zinc-blende AlAs (F-43m), Be on Al's site next to Si on Al's site, charge 0, atom: As with 1 Be at 2.35 Å, 1 Si at 2.38 Å and 2 Al at 2.49 Å, 2.4 Å from the defect | r2SCAN ΔSCF (remark: such values missed their lab check; one k-point can split like atoms by about 0.3 eV) | change in arsenic 3d binding energy from its perfect-crystal value 0.23 eV | initial-state component of the arsenic 3d XPS chemical shift, referenced to the defect-free host 0.29 eV | ΔE_B(As 3d) due to final-state effects (vs. the pristine host) -0.06 eV